Computed values

| crystal | space group | case | theory | remark | result |
|---|---|---|---|---|---|
| WNi4 | I4/mmm | - | LDA (VWN) | - | DOS near EF (about ±0.2 eV) 1.609 states/eV per atom; spin polarisation in the vicinity of the Fermi level -46.58 %; maximum local spin moment 0.416 μ_B |
| TaAuAl | P6_3/mmc | - | GGA-PBEsol | - | DOS near EF (about ±0.2 eV) 0.645 states/eV per atom; Hill shear modulus 76.80 GPa; Hill Young's modulus EH 202.2 GPa; elastic constant C11 290.7 GPa; elastic constant C12 154.4 GPa; elastic constant C13 122.6 GPa |
| TiW6Ga | Amm2 | - | r²SCAN | doubtful: the average over energy may be far from the value at the Fermi level itself, and can even change the other way | DOS near EF (about ±0.2 eV) 0.634 states/eV per atom |
| Sc3Pt2Al | Immm | - | GGA-PBEsol | - | DOS near EF (about ±0.2 eV) 0.656 states/eV per atom; Hill shear modulus 37.56 GPa; Hill Young's modulus EH 101.8 GPa; Voigt-Reuss-Hill Poisson ratio ν_VRH 0.355; polycrystalline longitudinal sound velocity 4.492 km/s; transverse acoustic velocity vT in polycrystalline form 2.132 km/s |
| Ta2CuAl5 | P4/mmm | - | WC | - | DOS near EF (about ±0.2 eV) 0.523 states/eV per atom |
| VMn2Si | Fm-3m | at 7.5 GPa | GGA-PBEsol | - | DOS near EF (about ±0.2 eV) 0.798 states/eV per atom; Fermi-surface average of vF 2.554 10⁵ m/s |
| BaAl2SiSn | P3m1 | - | r²SCAN | - | DOS near EF (about ±0.2 eV) 0.195 states/eV per atom; polarization-averaged intraband plasma energy 1.985 eV; basal-plane Drude plasma energy ħω_p 2.298 eV; c-axis Drude plasma frequency 1.121 eV; direction-averaged resistivity scaling figure of merit (ρ0λ) 60.10 10⁻¹⁶ Ω m²; in-plane ρ0 × λ (⊥ c) 47.05 10⁻¹⁶ Ω m² |
| ZrCuGe | P4/nmm | - | GGA-PBEsol | - | DOS near EF (about ±0.2 eV) 0.397 states/eV per atom; Hill shear modulus 84.05 GPa; Hill Young's modulus EH 212.2 GPa; elastic constant C11 241.0 GPa; elastic constant C12 97.47 GPa; elastic constant C13 103.8 GPa |
| BaRh2Sn | R-3m | - | PBEsol+SOC | - | DOS near EF (about ±0.2 eV) 0.741 states/eV per atom |
| Sc3As2S | Immm | at 20 GPa | HSE06 | - | DOS near EF (about ±0.2 eV) 0.195 states/eV per atom |
| PtAu2 | I4/mmm | - | AM05 | - | DOS near EF (about ±0.2 eV) 0.420 states/eV per atom; Fermi-surface average of vF 8.211 10⁵ m/s |
| Au2Cu3 | I4/mmm | - | GGA-PBEsol | - | DOS near EF (about ±0.2 eV) 0.293 states/eV per atom |
| HfTiSi | P4/nmm | +0.8% uniaxial strain along [110] | r²SCAN+SOC | - | DOS near EF (about ±0.2 eV) 0.791 states/eV per atom; energy difference ΔE with respect to the unstrained lattice 0.707 meV atom⁻¹; uniaxial tensile stress (negative in compression) 1.706 GPa |
| SrPb2Bi | P4/mmm | +1.6% biaxial strain in the (110) plane | GGA-PBEsol | doubtful | DOS near EF (about ±0.2 eV) 0.565 states/eV per atom |
| VRh | Cmmm | -0.8% uniaxial strain along [001] | GGA-PBEsol | - | DOS near EF (about ±0.2 eV) 0.823 states/eV per atom; Fermi-surface average of vF 2.754 10⁵ m/s; energy difference ΔE with respect to the unstrained lattice 1.018 meV atom⁻¹; uniaxial tensile stress (negative in compression) -2.834 GPa |
| HfPd5 | Cmmm | on the lattice of TiPd5 | mBEEF | - | DOS near EF (about ±0.2 eV) 0.417 states/eV per atom |
| TiAuZnSn | Pmmm | - | r²SCAN+SOC | - | DOS near EF (about ±0.2 eV) 0.457 states/eV per atom; Fermi-surface average of vF 4.728 10⁵ m/s |
| kotulskite (palladium monotelluride) | P6_3/mmc | -2.25% uniaxial strain along [0001] | v2-sregTM | - | DOS near EF (about ±0.2 eV) 0.524 states/eV per atom; Fermi-surface average of vF 5.711 10⁵ m/s |
| Mn2RhB2 | Cmmm | +4.5% shear strain between [010] and [001] | r²SCAN-L | - | DOS near EF (about ±0.2 eV) 0.469 states/eV per atom; spin polarisation in the vicinity of the Fermi level -6.35 %; maximum local spin moment 2.866 μ_B |
| CaAgAl6 | P4/mmm | - | HISS+SOC | - | DOS near EF (about ±0.2 eV) 0.179 states/eV per atom |
| ferrous sulfide | P4/nmm | +2% uniaxial strain along [100], other dimensions held | HSE06+D3(BJ) | - | DOS near EF (about ±0.2 eV) 0.272 states/eV per atom; Fermi-surface average of vF 4.818 10⁵ m/s; energy difference ΔE with respect to the unstrained lattice 2.968 meV atom⁻¹; uniaxial tensile stress (negative in compression) 3.094 GPa |
| zinc(II) selenide | P6_3/mmc | - | WC | - | DOS near EF (about ±0.2 eV) 0.169 states/eV per atom; Fermi-surface average of vF 3.474 10⁵ m/s |
| TiWB2 | Amm2 | - | LDA | - | DOS near EF (about ±0.2 eV) 0.221 states/eV per atom; Fermi-surface average of vF 4.523 10⁵ m/s |
| Y2Hf2GeSi | P4mm | - | HSE06 | - | DOS near EF (about ±0.2 eV) 0.562 states/eV per atom |